Computed values

Task: estimate the optB88-vdW result for TlCdCrCl6(11-20) surface (P312, trigonal) (6.5-Å-thick slab).
Answer: ionization potential 6.62 eV

Task: estimate the DFT-HSE06 result for a sheet of In4S2Se3Te (remark: doubtful).
Answer: ionization potential 6.24 eV

Q: What does DFT-r2SCAN give for Cd5SSeTe3(11-20) surface (R3m, rhombohedral) (6.7-Å-thick slab)?
A: The ionization potential is 5.68 eV.

Q: What does DFT-HSE06 give for the (100) surface of CdHg2SeTe2 (Imm2) (6.8 Å film)?
A: The ionization potential is 5.49 eV.